Q: What does transition-state theory on r2SCAN+rVV10 give for the reaction HfCp(NMe2)3 → Hf(C5H5)(NMe2)2* + NMe2* (HfCp(NMe2)3 = (cyclopentadienyl)tris(dimethylamido)hafnium) on wurtzite CoO(0001) with 5.7 bridging OH per nm² (a model of cobalt's native oxide) (1.40 nm² cell, gas at 10 Pa) (remark: this method missed its lab check on sticking probabilities; a lower path may exist; includes a rearrangement of the surface; the product can fall back, so it assumes a further step that takes 1 s; with estimated vibrations)?
A: The log10(r$_{net}$ / s⁻¹) per site at 150 °C, competing reactions neglected is 1.3, the log10(r$_{net}$ / s⁻¹) per site at 250 °C, competing reactions neglected is -1.2, the log10(r$_{net}$ / s⁻¹) per site at 350 °C, competing reactions neglected is -4.2 and the log10(r$_{net}$ / s⁻¹) per site at 450 °C, competing reactions neglected is -6.3.

Task: estimate the transition-state theory on optB88-vdW//r2SCAN+rVV10 result for the reaction O-H* + MoCl5 → O-MoCl4* + HCl at a full inhibitor layer of (dimethylamino)trimethylsilane (bound by SiMe3(NMe2) + H* → SiC3H9* + C2H7N; 3.3 per nm²), less one molecule per cell, on Si0.5Ge0.5(100), with OH on each dimer's Si and H on its Ge, on alternate sides of the row (1.22 nm² cell, gas at 10 Pa) (remark: not checked against measurements; an electron may have moved between the precursor and the surface; one random arrangement of the alloy; with estimated vibrations).
Answer: log10(r$_{net}$ / s⁻¹) per site at 250 °C, competing reactions neglected 2.3, log10(r$_{net}$ / s⁻¹) per site at 400 °C, competing reactions neglected 1.6 and log10(r$_{net}$ / s⁻¹) per site at 550 °C, competing reactions neglected 1.2

Task: estimate the transition-state theory on optB88-vdW//r2SCAN+rVV10 result for the reaction Ru(tmm)(CO)3 → C7H5O3Ru* + H* (by C-H scission; Ru(tmm)(CO)3 = tricarbonyl(trimethylenemethane)ruthenium) at a full inhibitor layer of p-toluidine (bound by toluidine → C7H8N* + ½ H2; 1.9 per nm²) on bare Ru(0001) surface (10 Pa gas pressure, 1.57 nm² cell) (remark: not checked against measurements; no path to this product was searched; the inhibitors move aside, over an unknown barrier; with estimated vibrations).
Answer: log10(r$_{net}$ / s⁻¹) per site at 150 °C, competing reactions neglected -12.0, log10(r$_{net}$ / s⁻¹) per site at 250 °C, competing reactions neglected -9.9 and log10(r$_{net}$ / s⁻¹) per site at 350 °C, competing reactions neglected -8.5

Task: estimate the transition-state theory on r2SCAN+rVV10 result for the reaction [C4H10N]* + Mo(CO)6 → [C4H10N]Mo(CO)5* + CO at a full inhibitor layer of butylamine (bound by BuNH2 → C4H10N* + ½ H2; 5.6 per nm²) on TiN (100), bare (10 Pa gas pressure, 1.78 nm² cell) (remark: not checked against measurements; from a constrained structure, not a true saddle; its electronic state is in doubt; the final products' energy is unknown; with estimated vibrations).
Answer: log10(r$_{net}$ / s⁻¹) per site at 150 °C, competing reactions neglected -41.8, log10(r$_{net}$ / s⁻¹) per site at 250 °C, competing reactions neglected -34.2 and log10(r$_{net}$ / s⁻¹) per site at 350 °C, competing reactions neglected -29.0